Calculated properties

Q: What does hybrid DFT (HSE06) give for an As atom occupying a Te lattice site (AsTe) (3-fold site) in triclinic ZrInAgTe3 (space group P-1, #2) (1/18 substitution) (remark: doubtful: it includes the strain energy of another functional's geometry)?
A: The substitution energy is 0.75 eV.